Calculated properties

| crystal | symmetry | functional | largest atom-resolved magnetic moment [Bohr magnetons] | saturation magnetization [T] | absolute spin polarisation at the Fermi level [%] | E(lowest non-FM order) − E(FM) [meV per magnetic atom] |
|---|---|---|---|---|---|---|
| GdC4 | #12 | r2SCAN meta-GGA | 6.89 | 0.00 | 0.0 | -23 |